* 4H-carborundum [P63mc, No. 186], +3% biaxial strain parallel to (0001): PBEsol strain energy E_s 32.38 meV atom⁻¹, ⟨σ_∥⟩ (tension positive) 15.74 GPa